Within DFT (r2SCAN), Mg5TiIr6 (Immm, #71) is found to have a mean Bader basin volume (Mg) of 4.8 Å³, a mean Bader basin volume (Ti) of 8.5 Å³ and a mean Bader basin volume (Ir) of 24.0 Å³. K3CuZn2F9 (C2/m, #12) was studied in r²SCAN+U, where its electrons per atom (filled shells, F 2p) equals 5.8 and its band centre from the valence band top (filled shells, F 2p) equals -3.15 eV. LiScCr2O8 (I-4m2, #119) was studied in DFT (r2SCAN), where its r2SCAN gap without the coupling equals 2.09 eV. PuHCl5 (C2/c, #15) was studied in r²SCAN+rVV10 shifted to the HSE06 gap, where its refractive index at 589 nm (along b) equals 1.87, its refractive index at 589 nm (at 25° from c) equals 1.96 and its refractive index at 589 nm (at 53° from a) equals 2.16. Within r²SCAN+rVV10, NaLiSnAs2 (C2/m, #12) is found to have a distance to the next valence band of 0.19 eV. PbGaCl3 (C2/m, #12) was studied in r²SCAN+rVV10 shifted to the HSE06 gap, where its refractive index at 589 nm (at 3° from a) equals 2.15, its refractive index at 589 nm (along b) equals 2.17 and its refractive index at 589 nm (nearly perpendicular to the ab plane) equals 2.19. Within DFT (r2SCAN), Ta4FeNi (P4/mcc, #124) is found to have a states at the Fermi level of 0.84 per eV per atom. ScMg3Cu8 (R3m, #160) was studied in DFT (r2SCAN), where its mean Bader charge (Sc) equals 1.52 e, its mean Bader charge (Mg) equals 1.55 e and its mean Bader charge (Cu) equals -0.77 e. PtGeAs (P21/c, #14) was studied in DFT (r2SCAN), where its nearest neighbours (Pt–Ge) equals 2.46 Å and its nearest neighbours (Ge–As) equals 2.47 Å. Ni5Zn2Sn (I4/mmm, #139) was studied in DFT (r2SCAN), where its colour CIELAB (L*) equals 79, its colour CIELAB (a*) equals 2, its colour CIELAB (b*) equals 12 and its colour CIELAB (C*) equals 13. Within DFT (r2SCAN), K2TaPN4 (I-4, #82) is found to have an electrons per atom (filled shells, N 2p) of 4.4 and a band centre from the valence band top (filled shells, N 2p) of -2.97 eV. Within DFT (r2SCAN), Sc6PtSn2 (P-62m) is found to have a theoretical band gap of 0.00 eV. Within DFT (r2SCAN), SrNiZn2Ga (P4/mmm, #123) is found to have a formation energy of -0.27 eV/atom. Within r²SCAN+U, BaCaMn2O5 (P4/mmm, #123) is found to have a theoretical least direct gap of 1.69 eV. CrPd5As (P4/mmm, #123) was studied in DFT (r2SCAN), where its electrons per atom (filled shells, Cr 3d) equals 4.8, its band centre from the Fermi level (filled shells, Cr 3d) equals -1.61 eV, its electrons per atom (filled shells, Pd 4d) equals 9.3, its band centre from the Fermi level (filled shells, Pd 4d) equals -3.04 eV, its electrons per atom (filled shells, As 4s) equals 1.6 and its band centre from the Fermi level (filled shells, As 4s) equals -12.30 eV. Within r²SCAN+rVV10, Ba2CdBi2 (Ibam) is found to have a field gradient Vzz (Ba) of -2.61 ×10²¹ V/m², a field gradient's asymmetry (Ba) of 0.69, a quadrupole coupling size (Ba) of 14.9 MHz, a highest NQR line (Ba) of 8.00 MHz, a field gradient Vzz (Cd) of 1.35 ×10²¹ V/m² and a field gradient's asymmetry (Cd) of 0.02. Within r²SCAN shifted to the HSE06 gap, RbPuO3(SeO3) (P1, #1) is found to have a refractive index at long wavelengths of 1.85, an electronic permittivity of 3.44, a refractive index at 589 nm of 1.94, a birefringence at long wavelengths of 0.259, a birefringence at 589 nm of 0.331 and a Abbe number of 11. LaCeAl2O6 (P4/mmm, #123) was studied in r²SCAN+U, where its electron effective mass equals 19.00 m_e. Within r²SCAN+rVV10, MgRu2O8 (P1, #1) is found to have a Curie temperature of 47 K, a mean field temperature of 64 K, a Curie Weiss temperature of 64 K, a magnon bandwidth of 28 meV, a spin wave stiffness of 95 meV Å² and an exchange stiffness of 0.43 pJ/m. Within DFT (r2SCAN), Y6Au5Ga (Immm, #71) is found to have a nearest neighbours (Y–Au) of 3.05 Å and a nearest neighbours (Y–Ga) of 3.12 Å. Hg3H2As2O8 (C2/c) was studied in r²SCAN+rVV10, where its distance to the next valence band equals 0.31 eV. Within DFT (r2SCAN), TaV2Fe3 (P4/mmm, #123) is found to have a volume of 13.2 Å³/atom. Within DFT (r2SCAN), HfCuAu4 (C2/m, #12) is found to have an electrons per atom (filled shells, Hf 5d) of 3.2, a band centre from the Fermi level (filled shells, Hf 5d) of -3.11 eV, an electrons per atom (filled shells, Cu 3d) of 9.8, a band centre from the Fermi level (filled shells, Cu 3d) of -2.25 eV, an electrons per atom (filled shells, Au 5d) of 9.6 and a band centre from the Fermi level (filled shells, Au 5d) of -4.86 eV. Within r²SCAN+U, AcCdCr2O8 (I-4m2, #119) is found to have a largest spin moment within a sphere of 0.72 μB. Within DFT (r2SCAN), LaYbZn2 (Fm-3m, #225) is found to have a unscreened plasma energy of free electrons of 3.94 eV, a lowest plasmon of 10.73 eV, a plasmonic quality −ε1/ε2 at 633 nm of 0.09, a sunlight absorbed by an opaque piece of 37 %, a daylight through a 10 nm film of 23 % and a mean interband ε2 from 800 to 2500 nm of 37. KCeSiS4 (P21/m, #11) was studied in r²SCAN+rVV10, where its mean Bader charge (K) equals 0.85 e, its mean Bader charge (Ce) equals 1.92 e, its mean Bader charge (Si) equals 2.71 e and its mean Bader charge (S) equals -1.37 e. The 119Sn nuclear gamma resonance (NGR) spectrum of CuSn3As4 (Pmn21, #31) was studied in r²SCAN+rVV10, where its mean isomer shift against CaSnO3 or SnO2 equals 2.11 mm/s. BaZnS2 (Pnma) was studied in r²SCAN+rVV10, where its hole mass (along a) equals 0.28 m_e, its hole mass (along c) equals 2.6 m_e and its hole mass (along b) equals 3.8 m_e. Hf3Co2RhAl3 (P-62m, #189) was studied in DFT (r2SCAN), where its magnetic moment equals 0.00 μB/atom. Rh3Ga (I4/mmm) was studied in DFT (r2SCAN), where its shear modulus equals 98.3 GPa, its Young's modulus equals 260 GPa, its Poisson ratio equals 0.32, its density equals 11.4 g/cm³, its hydrostatic bulk modulus equals 241 GPa and its universal anisotropy index equals 0.65. Within DFT (r2SCAN), Sr2PbO4 (Pbam) is found to have a shear modulus of 49.5 GPa, a Young's modulus of 128 GPa, a Poisson ratio of 0.29, a density of 6.75 g/cm³, a hydrostatic bulk modulus of 104 GPa and a universal anisotropy index of 0.27. C3H4BN2Cl3 (P-1, #2) was studied in r²SCAN + SOC, where its r2SCAN gap with the coupling equals 4.78 eV.